formula  case  functional  remark  result
slab of Si(111) whose top-layer atoms are each capped with one H  etch step (*Si)SiI3 + HF(g) + H2O(g) → *SiH + H2O(g) + SiI3F(g) (HF breaking the last Si-Si back bond, with H2O as the proton's relay), 1.15 nm² surface cell  r²SCAN+rVV10  the saddle covers only part of the step  ZPE correction to the activation energy from the adsorbed state -0.01 eV; zero-point vibrational energy (ZPVE) contribution to the transition state energy relative to isolated reactants 0.12 eV
clean α-quartz SiO2(0001) terminated with Si–O–Si bridges  reaction H2S → SH* + H* (dissociative adsorption), 1.44 nm² supercell  r²SCAN+rVV10  the saddle covers only part of the step; the saddle may be that of another motion  zero-point energy correction to the activation barrier from the adsorbed state 0.08 eV; ZPE contribution to the barrier height measured from the separated reactants 0.11 eV